compound  case  method  remark  result
otherwise H-covered Ge(001)-2×1  reaction PH2* + H* → PH* + H2(g) (elimination from an adsorbed fragment; the group's H leaves with the other site's H) at the two atoms of one dimer (Ge-PH2 and Ge-H), 2.56 nm² cell  r2SCAN+rVV10  not checked against measurements; the path's product lies well above the lowest  reaction energy including product desorption 2.02 eV; reaction energy to the adsorbed products, before desorption 1.99 eV; E_des of the gaseous product 0.03 eV
TeO2 glass  reaction Te-O + NH3 → Te-NH2 + H-O of one molecule with one Te-O bond, averaged over 3 representative bonds  PBE0-D3(BJ) on r2SCAN+rVV10 geometries  the same calculation in r2SCAN+rVV10 missed its lab check on reaction energies; a learned potential made the glass; many such bonds gave no path; at some sites the attacked bond doesn't fully break; at some sites the search may have missed a lower form  E(product) − E(empty glass) − E(free molecule) 0.92 eV
hydrogen-passivated germanium (110) surface outside the reaction site  reaction F* + H* → HF(g) (recombinative desorption) at two bonded surface atoms (Ge-F and Sn-H), 1.36 nm² slab cell  HSE06-D3(BJ)//r2SCAN+rVV10 with a CCSD(T) cluster correction  not checked against measurements  reaction energy including product desorption 1.24 eV; reaction energy to the adsorbed products, before desorption 0.97 eV; E_des of the gaseous product 0.27 eV
amorphous Si2N2O surface with 1.7 NH2/nm², 3.4 OH/nm² and 3.4 NH/nm²  etch step (*NH)(*O)Si(OH)2 + H2O(g) + H2O(g) → (*O)Si(OH)3 + *NH2 + H2O(g) (H2O breaking the Si-N back bond, with a second H2O as the proton's relay; once the site has reacted with 1 H2O), at the Si atom initially coordinated to three O at 1.62, 1.63 and 1.66 Å and one N at 1.71 Å, breaking the 1.71 Å bond, 1.18 nm² supercell  HSE06-D3(BJ)//r2SCAN+rVV10  not checked against measurements; its edge-sharing tetrahedra may be unusually reactive; one patch of a glass that a learned potential made; one site of one small amorphous model; the surface is metastable, as it has a lower form  energy of reaction for infinitely separated reactants and products 0.82 eV; ΔE_rxn from isolated reactants to adsorbed products (before desorption) 0.25 eV; desorption energy of the gas-phase product 0.57 eV
reaction N2H4* → 2 NH2* on Rh(111) precovered with 1.9 (MeCp) per nm²  simulation cell of 1.57 nm² in the surface plane  rev-vdW-DF2  not checked against measurements  reaction energy E_rxn, non-interacting separate adsorbates -1.36 eV
SiI2CH3* dissociation into SiICH3* and I* on the Si-terminated C49-TiSi2(021) surface (a < c < b)  -  rev-vdW-DF2  not checked against measurements  reaction energy E_rxn, non-interacting separate adsorbates -0.78 eV
loss of one H atom from adsorbed H2O to the Mo(110) surface, leaving OH* and H*, at a (CH3)3CN precoverage of 2.9 per nm²  simulation cell of 1.75 nm² in the surface plane  optB88-vdW//rev-vdW-DF2  not checked against measurements  reaction energy E_rxn, non-interacting separate adsorbates -1.60 eV
organosilicate glass (SiCOH) with 25% of its bridges as Si-CH2-Si (Si32C16O48H32 model)  reaction Si-O + CH3OH → Si-OCH3 + H-O of one molecule with one Si-O bond, averaged over 3 representative bonds  r2SCAN+rVV10  this method missed its lab check on reaction energies; the glass is a bond-switching model  E(product) − E(empty glass) − E(free molecule) 1.07 eV